First-principles data

According to r2SCAN, a neutral Ge vacancy in YIrGe (Pnma) (24-atom cell) has an average nearest-neighbor outward relaxation at the defect site of 0.185 angstrom and a displacement d_max of the most displaced host atom of 0.241 angstrom.

At the r2SCAN level, a neutral Pt-on-Zn antisite (5-fold site) in Sr₂Pt₄Zn₃Ga (P4̄m2, #115) (cell size N_atoms = 30) shows an average nearest-neighbor outward relaxation at the defect site of 0.029 angstrom and a displacement d_max of the most displaced host atom of 0.336 angstrom.

At the r2SCAN level, a neutral vacancy on the Sc sublattice (site 5 of 5) in MgSc₁₄Hf (P4/mmm, #123) (cell size N_atoms = 32) shows an average nearest-neighbor outward relaxation at the defect site of -0.002 angstrom and a displacement d_max of the most displaced host atom of 0.144 angstrom.

At the r2SCAN level, a neutral vacancy on the Ti sublattice (site 1 of 3) in TaTi₅O₁₂ (C2/m, #12) (cell size N_atoms = 36) shows an average nearest-neighbor outward relaxation at the defect site of 0.145 angstrom and a displacement d_max of the most displaced host atom of 0.206 angstrom.

According to r2SCAN, a neutral vacancy on the Cu sublattice in Cu₃In₇ (Im3̄m, #229) (cell size N_atoms = 40) has an average nearest-neighbor outward relaxation at the defect site of -0.066 angstrom and a displacement d_max of the most displaced host atom of 0.129 angstrom.

According to r2SCAN, a neutral Sn-on-Ag antisite (site 1 of 2) in Ag₂CuSnS₄ (I4̄, #82) (cell size N_atoms = 32) has an average nearest-neighbor outward relaxation at the defect site of -0.040 angstrom and a displacement d_max of the most displaced host atom of 0.161 angstrom.

According to r2SCAN, a neutral vacancy on the Ti sublattice (13-fold site) in Ti₂Ru (P4/mmm, #123) (cell size N_atoms = 24) has an average nearest-neighbor outward relaxation at the defect site of 0.016 angstrom and a displacement d_max of the most displaced host atom of 0.090 angstrom.

According to PBEsol, a neutral Zn vacancy (2-fold site) in ZnSnSiO5 (Amm2) (48-atom cell) has an average nearest-neighbor outward relaxation at the defect site of 0.098 angstrom and a displacement d_max of the most displaced host atom of 0.406 angstrom.

At the r2SCAN level, a neutral Pd vacancy (4-fold site) in ScPd7P2 (I4/mmm) (30-atom cell) shows an average nearest-neighbor outward relaxation at the defect site of -0.012 angstrom and a displacement d_max of the most displaced host atom of 0.035 angstrom.

According to PBEsol, a neutral Co vacancy (next to 8 Co and 4 Fe) in FeCo2Pt (P4mm) (32-atom cell) has an average nearest-neighbor outward relaxation at the defect site of -0.035 angstrom and a displacement d_max of the most displaced host atom of 0.132 angstrom.

At the r2SCAN+rVV10 level, a neutral Pd vacancy in Ta2PdSe6 (C2/m) (45-atom cell) shows an average nearest-neighbor outward relaxation at the defect site of 0.005 angstrom and a displacement d_max of the most displaced host atom of 0.135 angstrom.

According to PBEsol, a neutral vacancy on the Sn sublattice (site 2 of 4) in Sn₄Si₄CGe₇ (Pm, #6) (cell size N_atoms = 32) has an average nearest-neighbor outward relaxation at the defect site of -0.067 angstrom and a displacement d_max of the most displaced host atom of 0.547 angstrom.

At the r2SCAN level, a neutral Be vacancy (site 2 of 2) in BeCdZn2S4 (Cm) (32-atom cell) shows an average nearest-neighbor outward relaxation at the defect site of 0.152 angstrom and a displacement d_max of the most displaced host atom of 0.311 angstrom.

According to PBEsol, a neutral vacancy on the Co sublattice in Na₅Co₂S₄Br (I4mm, #107) (cell size N_atoms = 36) has an average nearest-neighbor outward relaxation at the defect site of 0.255 angstrom and a displacement d_max of the most displaced host atom of 0.318 angstrom.

At the PBEsol level, a neutral vacancy on the Mn sublattice (site 3 of 4) in Hf₃NbMn₈ (R3m, #160) (cell size N_atoms = 36) shows an average nearest-neighbor outward relaxation at the defect site of -0.040 angstrom and a displacement d_max of the most displaced host atom of 0.058 angstrom.

At the r2SCAN+rVV10 level, a neutral vacancy on the S sublattice (next to 3 Mo) in ordered W₀.₂₅Mo₀.₇₅S₀.₅Te₁.₅ (Cm, #8) (cell size N_atoms = 24) shows an average nearest-neighbor outward relaxation at the defect site of -0.022 angstrom and a displacement d_max of the most displaced host atom of 0.066 angstrom.

At the r2SCAN level, a neutral Ta-on-Al antisite in Ta3AlB8 (P6/mmm) (48-atom cell) shows an average nearest-neighbor outward relaxation at the defect site of 0.023 angstrom and a displacement d_max of the most displaced host atom of 0.035 angstrom.

At the r2SCAN level, a neutral Ag-on-Mg antisite in MgAgZn₂ (I4̄m2, #119) (cell size N_atoms = 32) shows an average nearest-neighbor outward relaxation at the defect site of -0.015 angstrom and a displacement d_max of the most displaced host atom of 0.069 angstrom.

According to r2SCAN, a neutral Au-on-Mg antisite in SrMg₂YAu₄ (R3̄m, #166) (cell size N_atoms = 32) has an average nearest-neighbor outward relaxation at the defect site of 0.078 angstrom.

According to r2SCAN+D3(BJ), a neutral vacancy on the S sublattice (site 6 of 7) in ordered MoVS₃.₅Te₀.₅ (P3m1, #156) (cell size N_atoms = 36) has an average nearest-neighbor outward relaxation at the defect site of 0.336 angstrom and a displacement d_max of the most displaced host atom of 1.373 angstrom.

At the r2SCAN level, a neutral vacancy on the Al sublattice (5-fold site) in SrAgAl₆ (P4/mmm, #123) (cell size N_atoms = 32) shows an average nearest-neighbor outward relaxation at the defect site of -0.142 angstrom and a displacement d_max of the most displaced host atom of 0.166 angstrom.

According to PBEsol, a neutral Ti vacancy (site 2 of 3) in Ti3VO6 (Pm) (30-atom cell) (remark: doubtful) has an average nearest-neighbor outward relaxation at the defect site of 0.059 angstrom and a displacement d_max of the most displaced host atom of 0.331 angstrom.

At the r2SCAN level, a neutral vacancy on the Ag sublattice (12-fold site) in Ca₆Ag₁₆N (Im3̄m, #229) (cell size N_atoms = 46) shows an average nearest-neighbor outward relaxation at the defect site of -0.030 angstrom and a displacement d_max of the most displaced host atom of 0.100 angstrom.

At the HSE06 level, a neutral As-on-Sb antisite (site 2 of 2) in Ga₇As₅Sb₂ (P1, #1) (cell size N_atoms = 28) shows an average nearest-neighbor outward relaxation at the defect site of -0.128 angstrom and a displacement d_max of the most displaced host atom of 0.148 angstrom.

At the r2SCAN level, a neutral vacancy on the Mo sublattice in ordered W₀.₂₅Mo₀.₇₅ (Pm3̄n, #223) (cell size N_atoms = 32) shows an average nearest-neighbor outward relaxation at the defect site of -0.031 angstrom and a displacement d_max of the most displaced host atom of 0.108 angstrom.

At the r2SCAN level, a neutral Sb vacancy (5-fold site) in Ba2Pd4SnSb3 (P-4m2) (30-atom cell) shows an average nearest-neighbor outward relaxation at the defect site of 0.426 angstrom and a displacement d_max of the most displaced host atom of 0.487 angstrom.

At the r2SCAN level, a neutral Ti-on-Ru antisite (site 2 of 3) in Ti₂Ru₃Sb₂ (R3m, #160) (cell size N_atoms = 28) shows an average nearest-neighbor outward relaxation at the defect site of 0.026 angstrom and a displacement d_max of the most displaced host atom of 0.101 angstrom.

At the r2SCAN level, a neutral vacancy on the Hg sublattice (site 1 of 2) in ordered Mg₀.₂Cd₀.₄Hg₀.₄Te (Cm, #8) (cell size N_atoms = 30) shows an average nearest-neighbor outward relaxation at the defect site of -0.247 angstrom and a displacement d_max of the most displaced host atom of 0.255 angstrom.

At the r2SCAN level, a neutral vacancy on the Al sublattice in Mg₃AlB₈ (P6/mmm, #191) (cell size N_atoms = 48) shows an average nearest-neighbor outward relaxation at the defect site of -0.026 angstrom and a displacement d_max of the most displaced host atom of 0.096 angstrom.

According to PBEsol, a neutral Si-on-Ge antisite (next to 1 Ge, 2 Si and 1 Sn) in ordered Sn₀.₀₆₂₅Ge₀.₁₂₅Si₀.₈₁₂₅ (Cm, #8) (cell size N_atoms = 32) has an average nearest-neighbor outward relaxation at the defect site of -0.033 angstrom and a displacement d_max of the most displaced host atom of 0.042 angstrom.

According to PBEsol, a neutral Rh-on-Mg antisite in MgMnRh₂ (P4/mmm, #123) (cell size N_atoms = 32) has an average nearest-neighbor outward relaxation at the defect site of -0.009 angstrom and a displacement d_max of the most displaced host atom of 0.012 angstrom.

At the PBEsol level, a neutral Co-on-Al antisite (12-fold site) in TiCo₂Al₅ (I4/mmm, #139) (cell size N_atoms = 32) shows an average nearest-neighbor outward relaxation at the defect site of -0.044 angstrom and a displacement d_max of the most displaced host atom of 0.063 angstrom.